Calculated properties

SOGGA gives Al-site Cd in hexagonal YPd2Al (space group P63/mmc) (on 1 of 8 sublattice sites) an energy of substitution of 0.96 eV. HSE06 predicts that W substituting for In in thortveitite-type In2Ge2O7 (space group C2/m) (1 in 6) (remark: doubtful: the cell isn't fully relaxed) has an energy of substitution of 1.95 eV.